Calculated properties

Formula & Case & Theory & Remark & Result \\
\hline
the reaction Rh(CH2CHCH2)(CO)* → Rh(CO)* + CH2CHCH2* on Al/Rh-terminated RhAl(110) & - & r²SCAN+rVV10//rev-vdW-DF2 & the same calculation in rev-vdW-DF2 missed its lab check; close to its periodic image, so may depend on the cell's size & intrinsic activation energy of the surface step, from the adsorbed reactant 0.99 eV \\
interstitial H in amorphous Ga-Zn oxide (Ga:Zn = 1:2) & mean over sites & DD-PBE0 & a learned potential made the glass; not checked against measurements; leaves out levels buried in the valence band, so may be too shallow; some of its traps are shallow in r2SCAN, and may ionise in a larger cell & filled Kohn-Sham defect level relative to the conduction band minimum (charge -1, as a hydroxyl beside two trapped electrons) -2.23 eV \\